Formula  Symmetry  System  Functional  Remark  Result
MnFeCo₃PtNi₂  #10  +3.6% biaxial strain in the (001) plane  rVV10  -  mean density of states in a window of roughly ±0.2 eV centred on EF 1.111 states/eV per atom; spin polarization near the Fermi level -25.56 %; maximum local spin moment 3.033 μ_B
Ti2ReGa2  P4/mbm  -  optB86b-vdW  -  mean density of states in a window of roughly ±0.2 eV centred on EF 0.405 states/eV per atom
Ta2Se  P4/nmm  -3% biaxial strain in the (001) plane, other dimensions held  vdW-DF  -  mean density of states in a window of roughly ±0.2 eV centred on EF 0.668 states/eV per atom
Pt₈Zr  #139  -  SOGGA  -  mean density of states in a window of roughly ±0.2 eV centred on EF 0.897 states/eV per atom
Ba₂IrO₄  #139  -0.8% biaxial strain in the (100) plane  HSE06  -  mean density of states in a window of roughly ±0.2 eV centred on EF 0.359 states/eV per atom; strain-induced change in total energy 0.483 meV per atom; average in-plane stress (tensile positive) -0.416 GPa
RbCuAlF₆  #149  -  LDA  doubtful: the average over energy may be far from the value at the Fermi level itself, and can even change the other way  mean density of states in a window of roughly ±0.2 eV centred on EF 0.580 states/eV per atom
Mg₄ZrAg₅  #123  -  TM  -  mean density of states in a window of roughly ±0.2 eV centred on EF 0.476 states/eV per atom
Ir₅Pt₃  #119  -  PBEsol  -  mean density of states in a window of roughly ±0.2 eV centred on EF 1.270 states/eV per atom
hexagonal ZrO  P-62m  -  HSE06  -  mean density of states in a window of roughly ±0.2 eV centred on EF 0.018 states/eV per atom
NbMoAl₆  #123  -3% uniaxial strain along [001]  r2SCAN  -  mean density of states in a window of roughly ±0.2 eV centred on EF 0.439 states/eV per atom; strain-induced change in total energy 10.71 meV per atom; uniaxial tensile stress (negative in compression) -7.688 GPa
CrFe₅Zn₂  #139  -  PBEsol  doubtful  mean density of states in a window of roughly ±0.2 eV centred on EF 0.680 states/eV per atom; spin polarization near the Fermi level -19.70 %; maximum local spin moment 1.647 μ_B; magnetocrystalline anisotropy energy E_MCA (positive favors an easy axis) 0.082 meV per atom; uniaxial magnetocrystalline anisotropy constant Ku (positive for easy axis) 1.186 MJ/m³; orbital moment of the most magnetic element -0.004 μ_B
L12 PtNi3  Pm-3m  +2% biaxial strain in the (111) plane, other dimensions held  WC  -  mean density of states in a window of roughly ±0.2 eV centred on EF 1.644 states/eV per atom; average Fermi velocity 2.500 10⁵ m/s; spin polarization near the Fermi level -65.49 %; maximum local spin moment 0.741 μ_B; magnetocrystalline anisotropy energy E_MCA (positive favors an easy axis) 0.086 meV per atom; uniaxial magnetocrystalline anisotropy constant Ku (positive for easy axis) 1.139 MJ/m³